Computed values

Crystal  System  Method  Remark  Segregation energy from the same defect in bulk Si (negative if bound) [eV]
diffusion of the As interstitial or interstitialcy along the Σ7 (321)[-111] symmetric tilt grain boundary in diamond-cubic Si  charge 0  HSE  not checked against measurements  -3.46